DFT results

G0W0@r2SCAN (with r2SCAN's spin-orbit coupling added) gives SnTe (space group Pnma) a calculated minimum direct band gap (G0W0+SOC) of 0.90 eV and a calculated energy of the minimum direct gap above Eg in G₀W₀ with SO coupling of 0.37 eV.